Calculated properties

Formula & Symmetry & System & Method & Result \\
\hline
Y4AuAsSe2 & Imma & - & DFT-r2SCAN & formation enthalpy -1.68 eV/atom \\
hexagonal ScAl$_{2}$B$_{6}$ & P6/mmm & - & LAK & DOS near E$_{F}$ (about ±0.2 eV) 0.168 states/eV per atom \\
Bi3SbSeTe5 & R3m & +2% biaxial strain in the (0001) plane & PET-OMat-S+D3(BJ) (machine-learned potential) & strain energy 3.898 meV per atom; direction-averaged in-plane stress σ$_{ip}$ (positive for tension) 0.956 GPa \\
trigonal Sc$_{6}$AsN$_{5}$ & P31m & (0001) biaxial strain, ε = +1% & DD-r2SCANH & calculated E$_{gap}$ 2.99 eV \\